1. supported Pt_2 cluster on 1L PtSe2 (1T polytype), most favorable lying-down configuration: r²SCAN+rVV10 shortest Pt-Pt distance within the cluster 2.64 Å, shortest distance to a surface Se atom 2.34 Å, net Bader charge on the cluster -0.23 e, net Hirshfeld spin moment on the cluster 0.0 μB, adhesion energy against the free cluster frozen in this shape (positive if bound) 4.09 eV